Computed values

Compound	Symmetry	System	experimental value	Functional	Remark	Result
Co3NiSi8	Cmmm, no. 65	neutral Co vacancy (site 2 of 2), 24-atom cell, μ_i = μ_i(pure element)	-	MACE-MPA-0 (machine-learned potential)	-	E_f 2.86 eV
Nb6AlIr	Pm-3, no. 200	-	-	r²SCAN	-	polycrystalline longitudinal elastic wave velocity v_l 5.905 km/s; S-wave velocity of the polycrystalline material 3.189 km/s; Debye temperature from elastic constants 410.7 K
MnP-type PdSi	Pnma	-	-	GGA-PBEsol	-	average DOS within approximately ±0.2 eV of the Fermi level 0.276 states/eV per atom
Y4MgZnS8	F-43m	-	-	GGA-PBEsol	-	formation energy from the elements -1.83 eV per atom
CsCl-type RuSi	Pm-3m	(110) surface, 16.5 Å film	-	GGA-PBEsol	-	work function φ 5.04 eV
KCl	-	(001) facet, 18.7 Å thick film	surface energy 0.11 J/m² ((001) face, extrapolated to 0 K, cleavage or contact angle)	WC	doubtful: it includes the strain energy of another functional's geometry	surface energy σ 0.11 J/m2
SnPbGe2Se4	P4/mmm, no. 123	-	-	MACE-MPA-0 (machine-learned potential)	-	K_0 51 GPa
TiPtSe4	P-3m1, no. 164	neutral Se vacancy (next to 3 Ti), 24-atom cell, μ_i = μ_i(pure element)	-	GGA-PBEsol	doubtful: it includes the strain energy of another functional's geometry	E_f 2.69 eV
W12PS11Se12	-	atomically thin sheet	-	GGA-PBE	doubtful	electron affinity (EA) 4.89 eV
Ge3Si	P63mc, no. 186	(10-10) facet, slab thickness 3.4 Å, H-passivated	-	HSE06@PBE	-	calculated band gap 2.51 eV
CuNi7	Fm-3m, no. 225	substitutional Al on the Ni site (next to 12 Ni), 1 out of 28	-	MACE-MPA-0 (machine-learned potential)	-	substitutional energy -1.56 eV
Tl3Br2I	P-6m2, no. 187	-	-	HSE03	-	calculated minimum direct energy gap 2.151 eV
WVS4	P-6m2	-	-	PBE+D3(BJ)	-	formation energy from the elements -0.98 eV per atom
InAlGaAs3	C2221, no. 20	(110) facet, 5.5 Å thick film	-	GGA-PBEsol	-	surface energy σ 0.95 J/m2
W6Mo	R-3, no. 148	(11-20) facet, 17.9 Å thick film	-	GGA-PBE	-	average DOS within approximately ±0.2 eV of the Fermi level 0.611 states/eV per atom
CrAs	Pnma, no. 62	(010) facet, 5.4 Å thick film	-	r²SCAN	doubtful: it includes the strain energy of another functional's geometry	surface energy σ 1.30 J/m2